Calculated properties

Formula & Space group & Functional & Remark & Energy relative to the fluorite structure [meV/atom] \\
\hline
CaF2 & Pnnm, #58 & B3PW91 & doubtful: it includes the strain energy of another functional's geometry & 41.40 \\